DFT results

| formula | case | functional | remark | NQCC C_Q for ¹⁷O [MHz] |
|---|---|---|---|---|
| InGaZnO4 with an amorphous structure | O atom (bonded to 1 In, 1 Ga and 2 Zn; 2.64 Å from the defect) at interstitial H (charge -1; as a hydroxyl; nearest metals Ga at 2.3 Å, Ga at 2.4 Å, Zn at 2.4 Å, In at 2.6 Å and Zn at 2.7 Å) | LAK on r²SCAN geometries | such values missed their lab check; a learned potential made the glass; it may ionize in a larger cell; metals trap two of the electrons, and in HSE06 such forms are almost never as stable as charge +1; includes a lasting rearrangement of the glass | 2.99 |